Computed values

Task: estimate the r²SCAN result for NdNi2Sb2 (space group Pnma) (spin polarisation off).
Answer: enthalpy of formation -0.68 eV per atom

Q: What does r²SCAN give for Ruddlesden-Popper strontium orthostannate (space group I4/mmm)?
A: The enthalpy of formation is -2.64 eV per atom.

Q: What does r²SCAN give for MoRe7Al8Si8H (space group Pm) (spin polarisation off)?
A: The enthalpy of formation is -0.44 eV per atom.

Task: estimate the r²SCAN result for BaLaAl6 (space group Pmma).
Answer: enthalpy of formation -0.35 eV per atom

Task: estimate the optB86b-vdW result for AuPS4 (space group C2).
Answer: enthalpy of formation -0.12 eV per atom

Q: What does r2SCAN+rVV10 give for Tl2CaF4 (space group I4/mmm)?
A: The enthalpy of formation is -2.89 eV per atom.

Task: estimate the r²SCAN result for Nd4CdS5F4 (space group P4/nmm).
Answer: enthalpy of formation -2.97 eV per atom

Task: estimate the r2SCAN+rVV10 result for C15b ZrCu5.
Answer: enthalpy of formation -0.14 eV per atom

Task: estimate the r²SCAN result for SrMgSi2O6 (space group P-1).
Answer: enthalpy of formation -3.15 eV per atom

Task: estimate the r²SCAN result for KSrBi2O6 (space group Pmc2_1).
Answer: enthalpy of formation -1.66 eV per atom

Q: What does r²SCAN give for Cu3Mg2TaO6 (space group C2/m)?
A: The enthalpy of formation is -2.10 eV per atom.

Task: estimate the r²SCAN result for Lu2Co2I (space group P-6m2).
Answer: enthalpy of formation -0.55 eV per atom

Q: What does r²SCAN give for Zr2ON2 (space group Iba2)?
A: The enthalpy of formation is -2.41 eV per atom.

Task: estimate the r²SCAN result for aluminum tantalate (space group P2/c).
Answer: enthalpy of formation -3.20 eV per atom

Q: What does r2SCAN+D4 give for As2Se (space group Cmcm)?
A: The enthalpy of formation is -0.01 eV per atom.

Q: What does r2SCAN+rVV10 give for Na2ThTe3 (space group C2/c)?
A: The enthalpy of formation is -1.34 eV per atom.